{"formula": "Cd4HgS5", "sg": "R3m", "xc": "DFT-PBE", "effective mass of electrons [m_e]": 0.08}
{"formula": "KNaLi6Pb2O8", "sg": "No. 1", "xc": "DFT-PBEsol", "average volume per atom [Å^3/atom]": 12.0}
{"formula": "3R-WS2", "case": "freestanding sheet, number of layers: 5", "xc": "PBE+D3(BJ)", "remark": "doubtful", "EA [eV]": 3.91}
{"formula": "Ag (10-11) surface", "sg": "No. 166", "case": "film thickness 12.3 Å", "xc": "SCC-DFTB (tight binding)", "γ_surf [J/m2]": 1.11, "experiment": "Ag (Fm-3m): mean surface energy 1.14 J/m² (crystal-vapour)"}
{"formula": "Hf2Ti2CN3", "sg": "No. 160", "xc": "DFT-PBEsol", "lattice constant a [Å]": 3.111, "unit-cell parameter c [Å]": 30.24}
{"formula": "In2MnFeO6", "sg": "P-6m2", "xc": "DFT-r2SCAN", "remark": "not the ground state", "D(E) averaged from about 0.4 eV below to about 0.4 eV above E_F [states/eV per atom]": 0.079, "spin polarisation of the electronic states near the Fermi level [%]": -31.65, "largest atomic spin magnetic moment [Bohr magnetons]": 3.817}
{"formula": "2H-TaS2", "sg": "P63/mmc", "case": "sheet, 1 layer", "xc": "AM05", "remark": "doubtful: it includes the strain energy of another functional's geometry", "ΔE_f [eV atom⁻¹]": -1.04}
{"formula": "LaSO (110) surface", "sg": "No. 64", "case": "film thickness 8.1 Å", "xc": "PBEsol+D3(BJ)", "remark": "doubtful: it includes the strain energy of another functional's geometry", "γ_surf [J/m2]": 1.42}
{"formula": "SnSi4C3Ge2", "sg": "No. 156", "xc": "rev-vdW-DF2", "D(E) averaged from about 0.4 eV below to about 0.4 eV above E_F [states/eV per atom]": 0.166}
{"formula": "C54-TiSi2", "case": "at a (001) biaxial strain of +2.4%", "xc": "DFT-PBEsol", "D(E) averaged from about 0.4 eV below to about 0.4 eV above E_F [states/eV per atom]": 0.353}
{"formula": "CdHgCa2S4", "sg": "No. 156", "case": "arsenic atom occupying a sulfur lattice site (next to 1 Ca and 3 Cd), sublattice concentration 1/16", "xc": "DFT-PBE", "calculated energy gap between occupied and unoccupied states [eV]": 0.087}
{"formula": "Co2Ni2As3P", "sg": "No. 25", "xc": "DFT (LDA)", "average volume per atom [Å^3/atom]": 12.8}